Computed values

Crystal & System & Theory & Remark & Equilibrium defect charge at E$_{F}$ − E$_{V}$ = 0, referenced to the 4H-SiC valence band [e] & q(E$_{F}$ = E$_{C}$), 4H-SiC [e] \\
\hline
La on Si's site with added H near the interface of nitrided SiO2 on the polar faces of 4H-SiC & d = 2.9 Å into 4H-SiC, interface 1, 4H-SiC (0001) (Si face)/nitrided SiO$_{2}$ & HISS & one site in one model; shallow levels aren't counted; a broken-symmetry spin state & 2 & -1 \\